Calculated properties

An In atom (with a share of the trapped electrons; neighbours O at 2.18, 2.18, 2.22, 2.28 and 2.46 Å; nearest metal Zn at 2.89 Å; 3.85 Å from the defect) at interstitial H (charge -1; as a hydroxyl; nearest metals Ga at 2.3 Å, Zn at 2.4 Å, Zn at 2.7 Å, Ga at 2.8 Å and In at 2.9 Å) in reduced-density amorphous InGaZnO4 (ρ = 5.53 g cm⁻³) was studied in r²SCAN (remark: a learned potential made the glass; metals trap two of the electrons, and in HSE06 such forms are almost never as stable as charge +1), where its number of s electrons gained within the atom's sphere on introducing the defect equals 0.10.

Within r2SCAN on HSE06 geometries, C incorporated on the O sublattice in α-quartz silicon dioxide (charge 0, spin 1, about C1 symmetry, nucleus: O with 2 Si at 1.60 to 1.61 Å, 2.77 Å from the atom with the most spin) is found to have an electric quadrupole interaction constant eQV_zz/h of O-17 of -4.75 MHz and a N↑ − N↓ in the atom's Voronoi cell of 0.025 electrons.